First-principles data

With hybrid DFT (HSE06), we obtain for CaCu [No. 221] (at the lattice parameters of CaZn) a bulk modulus of 25 GPa.
Calculations on CrFe2Rh [No. 139] with DFT-PBEsol (remark: doubtful) yield a bulk modulus of 126 GPa.